First-principles data

PBEsol run on cubic GaSb in F-43m, stretched equally in all directions within (111), thickness unconstrained finished: average biaxial true stress at 0.8% equibiaxial strain = 0.91 GPa, average biaxial true stress at 2% equibiaxial strain = 2.15 GPa, average biaxial true stress at 4% equibiaxial strain = 3.92 GPa, average biaxial true stress at 6% equibiaxial strain = 5.33 GPa, average biaxial true stress at 8% equibiaxial strain = 6.46 GPa, average biaxial true stress at 10% equibiaxial strain = 7.37 GPa
r2SCAN molecular dynamics run on F/Si(100) at a coverage of 13.5 atoms/nm² (starting from the clean p(2×2) buckled-dimer surface), one impact of a neutral 35 eV Ar atom, θi = 0°, aimed at a spot 0.1 Å from the highest-lying Si atom, trajectory line 1.30 Å from F lying 0.8 Å above the top and 1.50 Å from F lying 0.6 Å above the top, T = 0 K, depth counted down from the host's highest atom, negative above it (remark: one trajectory, not a mean) finished: kinetic energy of the projectile at t = 1 fs = 35.03 eV, kinetic energy of the projectile at t = 6 fs = 34.85 eV, kinetic energy of the projectile at t = 11 fs = 33.10 eV, kinetic energy of the projectile at t = 16.4 fs = 24.85 eV, kinetic energy of the projectile at t = 21.8 fs = 7.19 eV, kinetic energy of the projectile at t = 27.8 fs = 1.04 eV
r2SCAN+rVV10 run on zinc-blende CdTe in F-43m, point defect Zr_Cd finished: Bader charge on Zr for defect charge state q = +2 = 1.79 e, Bader charge on Zr for defect charge state q = +1 = 1.59 e, Bader charge on Zr for defect charge state q = 0 = 1.32 e
r2SCAN+rVV10 run on SiO2(101) (α-cristobalite, 4.9 single silanols/nm²), band of the torsion of CH3 bonded to C (mixed with the skeletal bend at N bonded to two C and Hf; 2 modes per cell) at the reacting site after the step O-H* + Hf(NEt2)4 → O-Hf(NEt2)3* + HNEt2, in-plane cell area of 1.6 nm² (remark: not checked against measurements; the product may have lower forms; less sure, as it couples to atoms that were held) finished: IR intensity per cell from the dynamic dipole normal to the surface = 0.0 km/mol
r2SCAN run on Ru replacing W at the coincidence heterointerface of the tetragonal polymorph of WSi2, (110) face, and the Ta-terminated (0001) face of WC-prototype TaN, solute replacing the most open W atom, one per 0.71 nm², 4:9 surface-cell coincidence, 0.2° rotation, strain on TaN 3.1% and 2.3% (remark: not checked against measurements; an idealized interface, with no sites tried inside the TaN) finished: ΔE_seg from a substitutional site in bulk WSi2 (negative = attractive) = -1.65 eV
LAK on r2SCAN geometries run on amorphous Ga-Zn oxide (Ga:Zn = 2:1), Ga atom (bonded to 4 O at 1.83 to 1.90 Å), defect-free, quenched sample 3 (remark: such values missed their lab check; a learned potential made the glass) finished: ⁷¹Ga QCC (C_Q) = -12.3 MHz
r2SCAN+rVV10 run on a-Y2O3, reaction Y-O + H2 → Y-H + H-O of one molecule with one Y-O bond, after reaction at one 2.32 Å bond chosen for a low-lying TS, a site with 6 O neighbors on the attacked Y and 3 Y on the leaving O, at 96° and 131° to the bond (remark: a learned potential made the glass; other bonds change too) finished: distance between the attacked Y and the leaving O = 3.30 Å, distance from the molecule-derived attacking H to the attacked Y site = 2.37 Å, distance between the attacking H of the molecule and the transferred H = 1.27 Å, d(O_leaving–H_transferred) = 1.04 Å
r2SCAN run on amorphous InGaZnO4, O atom (bonded to 1 In, 1 Ga and 2 Zn; 2.92 Å from the defect) at an O vacancy with one H 4.2 Å away (charge -1; as H on metal; the missing O was bonded to 2 In, 1 Ga and 1 Zn; the metals nearest to the vacant site are In at 1.6 Å, In at 2.0 Å, Zn at 2.2 Å, Ga at 3.3 Å and Ga at 3.4 Å) (remark: such values missed their lab check; a learned potential made the glass; metals trap two of the electrons, and in HSE06 such forms are almost never as stable as charge +1) finished: ¹⁷O NMR quadrupolar coupling parameter C_Q = 2.07 MHz, EFG tensor asymmetry = 0.53